{"formula": "monoclinic HfO2", "sg": "P21/c", "case": "Ba on Hf's site next to W on Hf's site, in its lowest form at each charge", "xc": "HSE06", "remark": "the supercell may bias an open shell's anisotropy; not checked against measurements", "hydrostatic strain-induced shift in formation energy for charge state q = -1 at ΔV/V = -1.5%, with E_F at the valence band maximum [meV]": 390, "hydrostatic strain-induced shift in formation energy for charge state q = -1 at ΔV/V = +1.5%, with E_F at the valence band maximum [meV]": -384, "change in defect formation energy at -2% biaxial strain in the (001) plane for charge state -1, with the Fermi level at the VBM [meV]": 526, "change in defect formation energy at +2% biaxial strain in the (001) plane for charge state -1, with the Fermi level at the VBM [meV]": -552, "change in defect formation energy at -1% strain under uniaxial stress along [100], charge state -1, Fermi level at the VBM [meV]": 135, "change in defect formation energy at +1% strain under uniaxial stress along [100], charge state -1, Fermi level at the VBM [meV]": -149}
{"formula": "HCHO* decomposition to HCO* + H* over Ir(111) in the presence of coadsorbed ethylcyclopentadienyl (EtCp) at 1.9 nm⁻²", "case": "1.61 nm² of surface per periodic cell", "xc": "harmonic transition-state theory on optB88-vdW//rev-vdW-DF2", "remark": "the same calculation in rev-vdW-DF2 missed its lab check on clean surfaces' barriers; any barrier to entering the layer is left out; the saddle is mainly another motion than the bond's breaking", "log10(s_r) at 300 °C, with s_r the reactive sticking coefficient without blocking by the layer": 0.0}
{"formula": "extra Ba atom in porous OSG (SiCOH) with CH3:Si = 2:3", "case": "q = +2, midgap Fermi level, mean over the most stable site in each supercell", "xc": "PBEsol on r²SCAN geometries", "remark": "not checked against measurements; the glass is a bond-switching model", "E_sol (ref. bulk Ba) [eV]": -1.24, "solution energy referenced to the isolated Ba atom [eV]": -3.36}
{"formula": "reaction Ru(C6H6)(tmm)* → Ru(cyclo[CCHCHCHCHCH])(tmm)* + H* on Ru(0001) precovered with 7.5 CO per nm²", "case": "1.59 nm² cell, tmm: trimethylenemethane", "xc": "harmonic transition-state theory on r²SCAN+rVV10//rev-vdW-DF2", "remark": "the same calculation in rev-vdW-DF2 missed its lab check on clean surfaces' barriers; may be too fast, as any rise to the separated fragments isn't counted", "200 °C forward rate constant, log10(k/s⁻¹)": 4.8, "300 °C forward rate constant, log10(k/s⁻¹)": 6.3, "400 °C forward rate constant, log10(k/s⁻¹)": 7.3}
{"formula": "OH⁻-mediated Si–Ge bond scission in the SiGe model cluster Si(OH)3-Ge(GeH3)3 in water", "case": "extra explicit waters: 3, etchant: 1 M, mechanism: associative", "xc": "ωB97M-V/SMD//B3LYP-D4", "remark": "this method missed its lab check", "Gibbs free energy of association of the separated reactants into the reactant complex at 25 °C [kJ mol⁻¹]": -17.7, "ΔG_TS1 relative to the sum of the isolated reactants (Si–O bond making, T = 25 °C) [kJ mol⁻¹]": 34.7, "relative Gibbs energy of intermediate 1 (adduct, 25 °C, separated reactants = 0) [kJ mol⁻¹]": -4.2, "Gibbs energy of the 2nd intermediate with respect to the infinitely separated reactants at 25 °C (bond ruptured, new group attached to the centre) [kJ mol⁻¹]": -66.8, "Gibbs energy ΔG of transition state 3 (hydrogen transfer step) with respect to infinitely separated reactants at 25 °C [kJ mol⁻¹]": -38.8, "free energy of the product complex with respect to the isolated reactants at 25 °C [kJ mol⁻¹]": -102.6}
{"formula": "(001)-oriented polar orthorhombic Hf0.5Zr0.5O2 (space group Pca2_1) between short-circuited oxygen-terminated RuO2(100) electrodes", "case": "10 cation planes thick, ordered alloy, rutile RuO2 strained to fit the film, abrupt single-domain model, polarization counted from cubic fluorite", "xc": "TASK on r²SCAN+rVV10 geometries", "remark": "the same calculation in r2SCAN+rVV10 missed its lab check; sensitive to spin; includes any change in the interface's bonding", "switching-induced shift of the electron injection barrier (P away from minus toward the electrode) [eV]": 1.78}
{"formula": "N diffusion into the Si-terminated C49-TiSi2(021) surface", "case": "axes a < c < b, 1.2 N atoms/nm², from its most stable site up to 2.37 Å deep to that 2.37 to 4.73 Å deep", "xc": "rev-vdW-DF2 + harmonic transition-state theory", "remark": "not checked against measurements; the real surface would probably be partly covered by its own adatoms", "rate constant at 200 °C expressed as log₁₀(k/s⁻¹)": -3.3, "rate constant at 300 °C expressed as log₁₀(k/s⁻¹)": -0.4, "rate constant at 400 °C expressed as log₁₀(k/s⁻¹)": 1.6}
{"formula": "pristine TiN(100)", "case": "C atom (in CH3Cl2Si; bonded to 3 H and Si) of reacted SiMeCl3 (split into CH3Cl2Si (on Ti) and Cl (on Ti)), coverage 0.86 × 10¹⁴ cm⁻²", "xc": "RPBE ΔSCF on r²SCAN+rVV10 geometries", "remark": "its lab check passed, but had no case like this; other products may be lower; the hole is probably overscreened in this small cell; a charge-transfer final state, so the main line may lie higher", "E_B(C 1s) (E_F = 0, calibrated to one experimental line) [eV]": 284.59}
{"formula": "HF-modified AlN(0001) (2.0 HF adsorbed per nm², top Al initially 75% OH-capped and 25% H2O-capped)", "case": "simulation cell with a 1.00 nm² cross-section parallel to the surface", "xc": "r²SCAN+rVV10", "remark": "a rebuilt layer, which a real surface needn't reach; the polar slab has an unscreened field; the starting surface has a lower form", "change in vacuum level on surface modification, aligned to the potential in the slab interior [eV]": 0.89}
{"formula": "low-cristobalite SiO2(101) carrying 4.9 single (Q³) SiOH groups per 100 Å²", "case": "reaction O-AlBr2* + NH3 → O-AlBr(NH2)* + HBr (co-reactant's ligand exchange; following O-H* + AlBr3 → O-AlBr2* + HBr; the grafted Al is bonded to one O and one OH of the surface), calculated in a cell of 1.63 square nanometers", "xc": "HSE06-D3(BJ)//r²SCAN+rVV10", "remark": "not checked against measurements; includes a rearrangement of the surface", "adsorption energy E_ads of the reactant (negative = exothermic) [eV]": -1.25}
{"formula": "clean (0001) surface of hexagonal La2O3", "case": "F atom (in F5Mo; bonded to Mo, and to 2 La of the surface; F-Mo 2.07 Å, F-surface La 2.70 to 2.71 Å) of reacted MoF6 (split into F5MoO (with O from the slab, on La) and F (on La)), coverage 0.83 × 10¹⁴ cm⁻²", "xc": "PBEsol ΔSCF on r²SCAN+rVV10 geometries", "remark": "not checked against measurements; other products may be lower; a little less sure, as it converged slowly", "ΔBE(F 1s) vs. F bonded to Mo in MoF6(g) [eV]": -3.46}
{"formula": "amorphous In-Ga oxide (In:Ga = 1:5)", "case": "Ga atom (bonded to 4 O; 3.03 Å from the defect) at interstitial H (charge -1; as H on metal; nearest metals Ga at 1.6 Å, In at 2.3 Å, Ga at 3.0 Å, In at 3.1 Å and Ga at 3.2 Å)", "xc": "LAK on r²SCAN geometries", "remark": "such values missed their lab check; a learned potential made the glass; usually not the lowest form at this charge", "⁷¹Ga C_Q [MHz]": -10.4}